| formula | case | method | remark | result |
|---|---|---|---|---|
| bare Ru(0001) | Sn atom (bonded to 3 Ru of the surface) of reacted SnCl4 (split into Sn (on Ru) and 4 × Cl (on Ru)), coverage 0.99 per nm² | PBEsol ΔSCF on r2SCAN+rVV10 geometries | not checked against measurements; other products may be lower | core-level Sn 3d5/2 binding-energy shift (relative to Sn bonded to 4 Cl in gaseous SnCl4, after adding the adsorbate-free surface's work function) -5.01 eV |
| amorphous SiO2 with 4.1 OH per nm² | Sn atom (in C8H25N4Sn; bonded to 4 N, and to O of the surface) of reacted Sn(NMe2)4 (turned into C8H25N4Sn (with H from the slab, on O)), coverage 0.69 per nm² | HSE06 ΔSCF on r2SCAN+rVV10 geometries | not checked against measurements; one small patch, and a learned potential made the glass; the surface is metastable, as it has a lower form; other products may be lower | core-level Sn 3d5/2 binding-energy shift (relative to Sn bonded to 4 N in gaseous Sn(NMe2)4) 0.67 eV |